Computed values

According to MACE-MPA-0 (machine-learned potential), Tl3Ag (space group Fm-3m) (remark: doubtful: the cell and its end members may not have kept one structure) has an enthalpy of mixing ΔH_mix with respect to pure Im-3m thallium and Im-3m silver of 106.0 meV atom⁻¹.